First-principles data

Formula & Symmetry & System & Method & Remark & Boron-11 hyperfine tensor eigenvalue closest to zero [MHz] & Principal ¹¹B hyperfine coupling constant with the second-largest absolute value [MHz] & Largest-magnitude principal value of the ¹¹B hyperfine tensor [MHz] & Core-polarization correction to the ¹¹B Fermi-contact hyperfine coupling [MHz] \\
\hline
C & Fd-3m & B on C's site next to B on C's site, charge -1, spin 1/2, about D3d symmetry, nucleus: B with 3 C at 1.56 Å and 1 B at 1.77 Å, part of the defect and with the most spin, mean of 2 alike & DFT-HSE06 & in a test radical the isotropic part was over 25% off the all-electron value & 1.24 & 1.24 & 90.7 & -37.0 \\